Simulation summary

Fe4Ni, (10-11) film, about 8 Å thick ({733} on the underlying cubic axes) by r2SCAN => magnetization M 2.4 Bohr magnetons per atom
(101) La2Hf2O5Se2 surface [I4/mmm, no. 139], t_film = 8.0 Å by HISS+SOC => valence band maximum below the vacuum level 4.7 eV
wurtz-stannite AgCd2GaS4, S-site Ge (site 1 of 3), on 1 of 16 sublattice sites by HSE06 => calculated energy gap between occupied and unoccupied states 1.183 eV
AuSnAs [C2], (100) surface, 13.3 Å film by PBEsol+D3(BJ)+SOC (remark: doubtful: it includes the strain energy of another functional's geometry) => E_surf 0.7 J/m2
FeB-type TiSi [Pnma, no. 62], Si-site Mg, 12.5% Mg doping by BEEF-vdW => mean density of states in a window of roughly ±0.4 eV centred on E_F 0.571 states/eV per atom
(110) Pt2Ag3 surface [P42/m, no. 84], t_film = 8.9 Å by PBEsol => calculated electronic band gap 0.0 eV
Mo3Se4Te2 [Cm, no. 8] by r2SCAN+rVV10 => average distance between Se and its 3 nearest neighbours 2.536 angstrom
Cd8SSe2Te5 [Pmm2] by r2SCAN => unit cell dimension a 4.511 angstrom, unit-cell parameter b 18.12 angstrom, unit-cell parameter c 6.318 angstrom
SrMg2Pt [R3m], (11-20) surface, 6.9 Å film by r2SCAN+SOC (remark: doubtful: it includes the strain energy of another functional's geometry) => E_surf 0.8 J/m2
BaSrAu4Al2Sn2 [Imma] by MACE-MPA-0 (machine-learned potential) => formation energy per atom -0.6 eV atom⁻¹
RhCoP [P4/nmm], (100) surface, 8.7 Å film by HSE06 => work function Φ 4.9 eV
(110) TiVO4 surface [C2221, no. 20], t_film = 9.2 Å by HSE06 (remark: doubtful: the cells may differ in a second way, such as a distortion that only some of them made, so their differences needn't come from the stated change) => largest local spin magnetic moment μ_spin 1.539 μ_B